## YTaIr2Sb2 (space group Pmn21), (100) surface, 11.2 Å film
DFT (r2SCAN) results
mean nearest-neighbour (NN) spacing: 2.623 angstrom
slab thickness d between the centres of the outermost atoms: 9.323 angstrom
minimum atomic pair distance r_min: 2.476 angstrom

## Ti5In4(110) (space group I4/mmm), 21.4 Å film
DFT (r2SCAN) results
mean nearest-neighbour (NN) spacing: 2.878 angstrom
slab thickness d between the centres of the outermost atoms: 20.31 angstrom
minimum atomic pair distance r_min: 2.773 angstrom

## ZrSnO4(100) (space group I-4m2), 9.9 Å film
hybrid DFT (HSE06) results
mean nearest-neighbour (NN) spacing: 2.008 angstrom
slab thickness d between the centres of the outermost atoms: 8.499 angstrom
minimum atomic pair distance r_min: 1.915 angstrom

## Hf4MoGe3(101) (space group I4/mcm), 7.0 Å film
DFT (r2SCAN) results
mean nearest-neighbour (NN) spacing: 2.690 angstrom
slab thickness d between the centres of the outermost atoms: 5.996 angstrom
minimum atomic pair distance r_min: 2.564 angstrom

## BaScZn2(110) (space group P4/mmm), 10.0 Å film
DFT (r2SCAN) results
mean nearest-neighbour (NN) spacing: 2.911 angstrom
slab thickness d between the centres of the outermost atoms: 8.896 angstrom
minimum atomic pair distance r_min: 2.650 angstrom

## Ca2CdI6 (space group C2/m), ultrathin sheet, 2 layers
HSE06+D3 results
mean nearest-neighbour (NN) spacing: 3.073 angstrom
vertical distance between the top and bottom atoms: 10.78 angstrom
average interlayer spacing: 7.194 angstrom

## Pb2SnS2Se(10-10) (space group P-3m1), 10.9 Å film
hybrid DFT (HSE06) results
mean nearest-neighbour (NN) spacing: 2.745 angstrom
slab thickness d between the centres of the outermost atoms: 9.388 angstrom
minimum atomic pair distance r_min: 2.654 angstrom

## rammelsbergite (NiAs2) (space group Pnnm), (100) slab, 9.5 Å film
DFT (r2SCAN) results
mean nearest-neighbour (NN) spacing: 2.293 angstrom
slab thickness d between the centres of the outermost atoms: 8.889 angstrom
minimum atomic pair distance r_min: 2.243 angstrom

## Sc3Au2Cu(101) (space group P4/mmm), 9.4 Å film
DFT (r2SCAN) results
mean nearest-neighbour (NN) spacing: 2.743 angstrom
slab thickness d between the centres of the outermost atoms: 8.298 angstrom
minimum atomic pair distance r_min: 2.637 angstrom

## FeSn, thin film exposing the (10-11) face, about 8 Å thick, with Pb for the outermost Sn
DFT (PBEsol) results
mean nearest-neighbour (NN) spacing: 2.547 angstrom
vertical distance between the top and bottom atoms: 8.955 angstrom
nearest-neighbour distance from a substitution site to the rest of the slab: 2.687 angstrom

## CoAg3Zn4 (space group P4/mmm), (110) surface, 4.0 Å film
DFT (r2SCAN) results
mean nearest-neighbour (NN) spacing: 2.576 angstrom
slab thickness d between the centres of the outermost atoms: 2.373 angstrom
minimum atomic pair distance r_min: 2.358 angstrom

## K2CaSn2S4(100) (space group C2/m), 6.5 Å film
hybrid DFT (HSE06) results
mean nearest-neighbour (NN) spacing: 2.701 angstrom
slab thickness d between the centres of the outermost atoms: 5.587 angstrom
minimum atomic pair distance r_min: 2.547 angstrom

## NiGe(001) (space group P4/nmm), 19.2 Å film
DFT (r2SCAN) results
mean nearest-neighbour (NN) spacing: 2.346 angstrom
slab thickness d between the centres of the outermost atoms: 17.59 angstrom
minimum atomic pair distance r_min: 2.307 angstrom

## TaNbInC(11-20) (space group P-6m2), 6.3 Å film
DFT (r2SCAN) results
mean nearest-neighbour (NN) spacing: 2.314 angstrom
slab thickness d between the centres of the outermost atoms: 4.682 angstrom
minimum atomic pair distance r_min: 2.058 angstrom

## CdCN2(110) (space group I-42d), 6.9 Å film
DFT (PBEsol) results
mean nearest-neighbour (NN) spacing: 1.448 angstrom
slab thickness d between the centres of the outermost atoms: 5.190 angstrom
minimum atomic pair distance r_min: 1.201 angstrom

## Mo4InGeC2(11-20) (space group P-6m2), 7.8 Å film
DFT (r2SCAN) results
mean nearest-neighbour (NN) spacing: 2.222 angstrom
slab thickness d between the centres of the outermost atoms: 6.585 angstrom
minimum atomic pair distance r_min: 1.985 angstrom

## AuSn4, (001) film, about 10 Å thick, with Ag for the outermost Sn
DFT (PBEsol) results
mean nearest-neighbour (NN) spacing: 2.738 angstrom
vertical distance between the top and bottom atoms: 7.521 angstrom
nearest-neighbour distance from a substitution site to the rest of the slab: 2.711 angstrom

## KSrBi, (10-10) film, about 10 Å thick, with Sb for the outermost Bi
DFT (PBEsol) results
mean nearest-neighbour (NN) spacing: 3.260 angstrom
vertical distance between the top and bottom atoms: 8.439 angstrom
nearest-neighbour distance from a substitution site to the rest of the slab: 3.261 angstrom

## CoAgAl(100) (space group I4mm), 8.7 Å film
DFT (r2SCAN) results
mean nearest-neighbour (NN) spacing: 2.485 angstrom
slab thickness d between the centres of the outermost atoms: 7.933 angstrom
minimum atomic pair distance r_min: 2.328 angstrom

## Mg4IrCu2, thin film exposing the (0001) face, about 14 Å thick (on the ordered crystal's own axes), with Al for the outermost Mg
DFT (PBEsol) results
mean nearest-neighbour (NN) spacing: 2.551 angstrom
vertical distance between the top and bottom atoms: 11.81 angstrom
nearest-neighbour distance from a substitution site to the rest of the slab: 2.435 angstrom

## CrRu2(100) (space group C2/m), 13.9 Å film
DFT (r2SCAN) results
mean nearest-neighbour (NN) spacing: 2.498 angstrom
slab thickness d between the centres of the outermost atoms: 12.34 angstrom
minimum atomic pair distance r_min: 2.427 angstrom

## NiS2, thin film exposing the (100) face, about 9 Å thick, with Se for the outermost S
DFT (PBEsol) results
mean nearest-neighbour (NN) spacing: 2.178 angstrom
vertical distance between the top and bottom atoms: 8.688 angstrom
nearest-neighbour distance from a substitution site to the rest of the slab: 2.240 angstrom

## W4B3, thin film exposing the (010) face, about 8 Å thick, with Cr for the outermost W
DFT (PBEsol) results
mean nearest-neighbour (NN) spacing: 2.012 angstrom
vertical distance between the top and bottom atoms: 6.238 angstrom
nearest-neighbour distance from a substitution site to the rest of the slab: 2.015 angstrom

## MgCd2SSe2 (space group P3m1), (11-20) surface, 3.9 Å film
DFT (PBEsol) results
mean nearest-neighbour (NN) spacing: 2.460 angstrom
slab thickness d between the centres of the outermost atoms: 2.881 angstrom
minimum atomic pair distance r_min: 2.385 angstrom

## Sc2ZrZn(110) (space group P4/mmm), 4.5 Å film
DFT (r2SCAN) results
mean nearest-neighbour (NN) spacing: 2.792 angstrom
slab thickness d between the centres of the outermost atoms: 2.223 angstrom
minimum atomic pair distance r_min: 2.740 angstrom

## Mg5IrPd4(110) (space group P4/mmm), 9.0 Å film
DFT (r2SCAN) results
mean nearest-neighbour (NN) spacing: 2.669 angstrom
slab thickness d between the centres of the outermost atoms: 7.011 angstrom
minimum atomic pair distance r_min: 2.594 angstrom

## MgGaAs (space group C2), (100) surface, 11.1 Å film
hybrid DFT (HSE06) results
mean nearest-neighbour (NN) spacing: 2.534 angstrom
slab thickness d between the centres of the outermost atoms: 10.14 angstrom
minimum atomic pair distance r_min: 2.441 angstrom

## YScN2(10-10) (space group R-3m), 6.7 Å film
DFT (r2SCAN) results
mean nearest-neighbour (NN) spacing: 2.088 angstrom
slab thickness d between the centres of the outermost atoms: 5.670 angstrom
minimum atomic pair distance r_min: 1.928 angstrom

## Cu2ZrS3(110) (space group C2/m), 10.9 Å film
hybrid DFT (HSE06) results
mean nearest-neighbour (NN) spacing: 2.292 angstrom
slab thickness d between the centres of the outermost atoms: 11.03 angstrom
minimum atomic pair distance r_min: 2.233 angstrom

## FeCo2(110) (space group C2/m), 6.8 Å film
DFT (PBEsol) results
mean nearest-neighbour (NN) spacing: 2.386 angstrom
slab thickness d between the centres of the outermost atoms: 5.153 angstrom
minimum atomic pair distance r_min: 2.363 angstrom

## MgHfAs2(11-20) (space group R-3m), 5.7 Å film
DFT (r2SCAN) results
mean nearest-neighbour (NN) spacing: 2.644 angstrom
slab thickness d between the centres of the outermost atoms: 4.132 angstrom
minimum atomic pair distance r_min: 2.600 angstrom

## La2Rh2Au(100) (space group P4/mbm), 11.1 Å film
DFT (r2SCAN) results
mean nearest-neighbour (NN) spacing: 2.749 angstrom
slab thickness d between the centres of the outermost atoms: 10.45 angstrom
minimum atomic pair distance r_min: 2.603 angstrom